Computed values

Q: What does HISS give for Cl on O's site in amorphous Ga-Zn oxide (Ga:Zn = 1:5) (at an O site originally bonded to Zn at 1.90 Å, Zn at 1.95 Å, Zn at 1.99 Å, Zn at 2.06 Å, Fermi level at the conduction band minimum, against ½Cl2 and ½O2) (remark: a learned potential made the glass; not checked against measurements; one site in one model; includes a lasting rearrangement of the glass)?
A: The formation energy at charge -1 is 2.74 eV.

Q: What does RPBE//rev-vdW-DF2 give for Rh(CO)2 adsorbed on Si-terminated MnP-type RhSi(011) (axes b < a < c) (remark: the same calculation in rev-vdW-DF2 missed its lab check)?
A: The formation energy referenced to solid Rh and gas-phase CH₄, H₂O and H₂ is 2.80 eV.

Q: What does DFT-HSE06 give for a vacant Ge site near the interface between a pseudomorphic Si₀.₅Ge₀.₅ layer and its Si(001) substrate (7.8 Å into the Si0.5Ge0.5 from interface 1, at a site bonded to 2 Ge + 2 Si, Fermi level at the VBM of Si0.5Ge0.5, against Ge) (remark: one site in one model; not checked against measurements)?
A: The formation energy of the defect with charge q = -2 is 4.03 eV.

Q: What does RPBE//rev-vdW-DF2 give for Mo(CO)₂ on Mo(110) (remark: the same calculation in rev-vdW-DF2 missed its lab check)?
A: The formation energy referenced to solid Mo and gas-phase CH₄, H₂O and H₂ is 3.02 eV.

Task: estimate the rev-vdW-DF2 result for OH adsorbed on Si-terminated tetragonal MoSi2(112) precovered with 14.5 O per nm² (1.24 nm² cell) (remark: this method missed its lab check on clean surfaces; the surface itself rearranges; the layer rearranges into a lower form than its reference; the layer has a lower arrangement that the search missed; may include a further rebuilding of the surface).
Answer: ΔE_form (ref. H₂O(g) and H₂(g)) -1.02 eV and change in adsorption energy relative to the clean surface (positive = weaker binding) 0.32 eV

Task: estimate the optB88-vdW//rev-vdW-DF2 result for surface-bound O atom on Si-terminated NbSi₂(10-12) (remark: the same calculation in rev-vdW-DF2 missed its lab check; the surface itself rearranges).
Answer: ΔE_form (ref. H₂O(g) and H₂(g)) -1.62 eV

Task: estimate the rev-vdW-DF2 result for Ru(C₂H₅) on Ru(0001) (remark: this method missed its lab check).
Answer: E_form (ref. Ru(s), CH₄(g), H₂(g)) 2.01 eV

Q: What does optB88-vdW//rev-vdW-DF2 give for CH3O adsorbed on Si-terminated ZrSi2(021) (axes c < a < b) (remark: the same calculation in rev-vdW-DF2 missed its lab check)?
A: The formation energy (gas-phase references: CH₄, H₂O, H₂) is -0.59 eV.

Task: estimate the optB88-vdW//rev-vdW-DF2 result for WF/t-WSi₂(112) (Si-terminated) (remark: the same calculation in rev-vdW-DF2 missed its lab check).
Answer: E_form (ref. W(s), HF(g), H₂(g)) -0.88 eV

Task: estimate the rev-vdW-DF2 result for SiC on Rh(111) (remark: this method missed its lab check).
Answer: formation energy (gas-phase references: CH₄, SiH₄, H₂) 0.37 eV

Task: estimate the r²SCAN+rVV10//rev-vdW-DF2 result for CH₃NHCH on Cu(111) (remark: the same calculation in rev-vdW-DF2 missed its lab check).
Answer: formation energy (gas-phase references: CH₄, NH₃, H₂) 2.89 eV

Q: What does HISS give for an O vacancy near the a-HfO₂/monolayer-WSe₂ interface (6.3 Å deep in amorphous HfO₂ from interface 2, site coordinated to 3 Hf, EF = 0 measured from the VBM of 1L WSe₂, molecular O₂ reference) (remark: one site in one model; not checked against measurements)?
A: The formation energy of the defect with charge q = +1 is 5.58 eV and the formation energy of the defect with charge q = 0 is 6.99 eV.

Q: What does rev-vdW-DF2 give for TaBr₂ surface species on an Al₃Ta(110) slab with aluminum termination (remark: this method missed its lab check)?
A: The E_form (ref. Ta(s), HBr(g), H₂(g)) is -2.41 eV.

Task: estimate the RPBE//rev-vdW-DF2 result for SiH₃SiHSiH₃(ads) on CoSi₂(111) (Si-term., 6.3 CH₂CHCH₂/nm² preadsorbed) (A = 1.12 nm²) (remark: the same calculation in rev-vdW-DF2 missed its lab check on clean surfaces; the surface itself rearranges; an adsorbed state may be short-lived; the search may have missed a lower arrangement of the layer).
Answer: ΔE_form (ref. SiH₄(g) and H₂(g)) 1.85 eV

Q: What does rev-vdW-DF2 give for SiH3SiH2SiH2 adsorbed on Si-terminated IrSi(011) (axes b < a < c) (remark: this method missed its lab check; an adsorbate has partly split; some starts fell apart, so it may be short-lived)?
A: The ΔE_form (ref. SiH₄(g) and H₂(g)) is -2.20 eV.

Task: estimate the DFT-HSE06 result for interstitial fluorine in amorphous indium gallium zinc oxide (In:Ga:Zn = 10:1:1) (mean over 3 sites with 2 In + 1 Zn around the defect's anion, Fermi level at the conduction band minimum, against ½F2) (remark: a learned potential made the glass; not checked against measurements).
Answer: formation energy at charge -1 -2.78 eV

Task: estimate the r²SCAN+rVV10//rev-vdW-DF2 result for CH3CH adsorbed on W(110) (remark: the same calculation in rev-vdW-DF2 missed its lab check).
Answer: ΔE_form (ref. CH₄(g) and H₂(g)) 0.59 eV

Task: estimate the DD-PBE0 result for the N_O defect in a-In-Ga-Zn-O with a cation ratio of In:Ga:Zn = 2:3:1 (in place of an O atom that was bonded to Ga at 1.84 and 1.87 Å and In at 2.07 Å, Fermi level at the bottom of the conduction band, with 1/2 N₂ and 1/2 O₂ as references) (remark: a learned potential made the glass; not checked against measurements, and a related check on crystals missed; one site in one model).
Answer: formation energy at charge +1 6.73 eV and formation energy at charge -1 3.09 eV

Task: estimate the r²SCAN+rVV10//rev-vdW-DF2 result for CHCHCC surface species on an Al₃Ti(110) slab with aluminum termination (remark: the same calculation in rev-vdW-DF2 missed its lab check).
Answer: ΔE_form (ref. CH₄(g) and H₂(g)) 5.99 eV

Task: estimate the rev-vdW-DF2 result for Ru(acac)(CO)2 adsorbed on Ru/Si-terminated CsCl-type RuSi(110) (acac: acetylacetonate) (remark: this method missed its lab check).
Answer: formation energy referenced to solid Ru and gas-phase CH₄, H₂O and H₂ 7.22 eV

Task: estimate the r²SCAN+rVV10//rev-vdW-DF2 result for atomic N adsorbed on Ni-terminated δ-Ni2Si(100) (axes b < a < c) (remark: the same calculation in rev-vdW-DF2 missed its lab check).
Answer: ΔE_form (ref. NH₃(g) and H₂(g)) 0.92 eV

Task: estimate the r²SCAN+rVV10//rev-vdW-DF2 result for CHCHCHCH adsorbed on N/Ti-terminated TiN(100) (remark: the same calculation in rev-vdW-DF2 missed its lab check).
Answer: ΔE_form (ref. CH₄(g) and H₂(g)) 6.02 eV

Task: estimate the r²SCAN+rVV10//rev-vdW-DF2 result for atomic O adsorbed on Al/Ni-terminated NiAl(110) precovered with 8.5 CO per nm² (A = 0.94 nm²) (remark: the same calculation in rev-vdW-DF2 missed its lab check on clean surfaces; the surface itself rearranges).
Answer: ΔE_form (ref. H₂O(g) and H₂(g)) -1.00 eV and change in adsorption energy relative to the clean surface (positive = weaker binding) -0.17 eV

Q: What does HSE06 (relaxed in HSE06) give for an O vacancy in amorphous InGaZnO4 (mean over sites, Fermi level at the conduction band minimum, against ½O2) (remark: a learned potential made the glass; not checked against measurements)?
A: The formation energy at charge +2 is 3.31 eV.